DFT results

The reaction Ru(tmm)(CO)3 → Ru(tmm)(CO)3* (between the inhibitors; Ru(tmm)(CO)3 = tricarbonyl(trimethylenemethane)ruthenium) at a full inhibitor layer of trimethylamine (bound by NMe3 → C3H8N* + ½ H2; 3.2 per nm²), less one molecule per cell, on clean Ru(0001) (cell footprint 1.57 nm²) was studied in r2SCAN+rVV10 (remark: not checked against measurements; the top may be a constrained point on the way into the layer), where its transition-state energy (relative to the separated reactants) equals -0.41 eV and its activation barrier (from the adsorbed state) equals 0.41 eV.